According to DFT (PBEsol), the BaCa2Mg(110) surface [P4mm] (5.8 Å thick film) has a surface energy per unit area of 0.46 J/m^2.

According to r2SCAN meta-GGA, the Cd2ZnSe3(11-20) surface [P3m1] (4.2 Å thick film) has a surface energy per unit area of 0.29 J/m^2.

At the HSE06 hybrid DFT level, the CrRu3(11-20) surface [P-6m2] (4.0 Å thick film) (remark: doubtful: it includes the strain energy of another functional's geometry) shows a surface energy per unit area of 2.98 J/m^2.

According to r2SCAN meta-GGA, the tetragonal TaNi3(100) surface (7.2 Å thick film) has a surface energy per unit area of 3.02 J/m^2.

At the r2SCAN meta-GGA level, the UAsS(100) surface [P4/nmm] (7.6 Å thick film) (remark: doubtful: it includes the strain energy of another functional's geometry) shows a surface energy per unit area of 1.06 J/m^2.

According to DFT (PBEsol), the (100) surface of MoIrAl [Imma] (13.7 Å film) has a surface energy per unit area of 1.97 J/m^2.

According to r2SCAN meta-GGA, the (10-10) surface of MnAl6Si2 [P-62m] (5.9 Å film) has a surface energy per unit area of 0.88 J/m^2.

According to DFT (PBEsol), the (110) surface of AgAl [P4/mmm] (10.1 Å film) has a surface energy per unit area of 1.12 J/m^2.